Computed values

GGA-PBEsol run on AuAg2 [Immm, #71], Cu on the Au site, 1 in 9 finished: electronic density of states near the Fermi level (within about 0.4 eV) = 0.271 states/eV per atom
GGA-PBEsol run on Mg4AlSn(101) surface [P4/mmm, #123], 15.4 Å film finished: work function Φ = 3.7 eV
GGA-PBEsol run on MoAl5 [P6_322, #182], Sb on the Mo site, 1 in 8 finished: energy of substitution = 3.8 eV
GGA-PBEsol run on HfPdAgIn [F-43m, #216], Cd on the In site, 1 in 8 (remark: doubtful) finished: energy of substitution = 0.3 eV
MACE-MPA-0 (machine-learned potential) run on BaMnRhP2 [I-4m2], (100) surface, 3.9 Å film finished: surface energy σ = 1.0 J m⁻²
r²SCAN run on V2Fe3Ge [P63/mmc] finished: a-axis lattice constant = 4.693 angstrom, lattice constant c = 7.791 angstrom
r2SCAN+D4 run on Sr3MgN [R-3m, #166], F on the N site, 1 in 7 finished: energy of substitution = -5.3 eV
MACE-MPA-0 (machine-learned potential) run on SrAg2Bi2(100) surface [P4/nmm, #129], 9.5 Å film finished: surface energy σ = 0.4 J m⁻²
r2SCAN+D3(BJ) run on CdZn3Se2Te2 [P3m1] finished: computed largest eigenvalue gap in the neighborhood of the Fermi level = 0.412 eV, computed ε(lowest unoccupied) − ε(highest occupied) = 0.412 eV
PBEsol+DMFT run on FePt2Ni [P4/mmm] finished: largest paramagnetic-state d-shell local moment at long times = 2.760 μ_B, maximum equal-time d-shell moment = 2.938 μ_B
HSE run on In5Al2As7 [I-4m2, #119], Cd on the In site (site 3 of 3), 1 in 10 (remark: doubtful) finished: M_tot per cell = 0.000 μ_B, maximum site-projected spin moment = 0.000 μ_B
HISS run on MgZn3Se3Te(11-20) surface [P3m1, #156], 4.1 Å film (remark: doubtful: it includes the strain energy of another functional's geometry) finished: surface energy σ = 0.3 J m⁻²
v2-sregTM run on Mg2Ga [P63/mmc], (10-11) surface, 10.6 Å film (remark: doubtful) finished: work function Φ = 3.9 eV
HSE run on hexagonal YH3O3 [P63/m] finished: formation energy per atom = -2.1 eV atom⁻¹ [expt.: formation enthalpy -1413 kJ/mol (298 K)]
GGA-PBEsol run on Sc5Co2Au [Fmmm, #69], Ni on the Au site, 1 in 4 finished: electronic density of states near the Fermi level (within about 0.4 eV) = 1.019 states/eV per atom
r²SCAN run on Al2InGaTeSeS2 [Pm, #6] finished: elastic Debye temperature θD = 210.0 K
HSE03 run on NbMoGe4(110) surface [C2/m, #12], 9.3 Å film (remark: doubtful: it includes the strain energy of another functional's geometry) finished: surface energy σ = 1.8 J m⁻²
M11-L run on V5Cr [Cmmm, #65], Mn on the vanadium site (site 2 of 3), 10% Mn finished: electronic density of states near the Fermi level (within about 0.4 eV) = 1.164 states/eV per atom
HSE run on UNi2As2 [P4/nmm, #129] finished: net spin moment = 0.5 Bohr magnetons per atom
r²SCAN run on Al4B3P3As4 [R3m, #160], neutral vacancy on the P sublattice (site 1 of 3), 56-atom cell, from the pure elements finished: energy of formation = 4.0 eV
r2SCAN0 run on Cd2Zn4S3Te3 [P3m1, #156], Hg on the Cd site (next to 3 S and 1 Te), 1 in 8 finished: computed largest eigenvalue gap in the neighborhood of the Fermi level = 1.643 eV, computed ε(lowest unoccupied) − ε(highest occupied) = 1.643 eV
r2SCAN+D3(BJ) run on Cs2MoOF5(100) surface [I4mm, #107], 12.9 Å film finished: maximum site-projected spin moment = 0.522 μ_B
OFR2 run on HfRhNiSn(110) surface [F-43m, #216], 9.0 Å film (remark: doubtful: it includes the strain energy of another functional's geometry) finished: surface energy σ = 1.5 J m⁻²
r²SCAN run on Zr2CoGa [P2_1/m, #11], Nb on the Zr site (16-fold site), 1 in 16 finished: electronic density of states near the Fermi level (within about 0.4 eV) = 0.779 states/eV per atom